[PBEsol on HSE06 geometries] monoclinic hafnium dioxide [P21/c], Mo_i, charge -3, spin 1/2, about C1 symmetry, nucleus: Hf with 7 O at 2.06 to 2.34 Å and 1 Mo at 2.73 Å, 2.73 Å from the atom with the most spin (remark: hardly checked against measurements for such a metal; this charge is never the stable one; the orbital term is left out, and may be large; the isotropic part lacks core polarization): Hf-177 isotropic HFCC = 30.5 MHz, dipolar ¹⁷⁷Hf hyperfine coupling constant T (A∥ = a_iso + 2T) = 2.61 MHz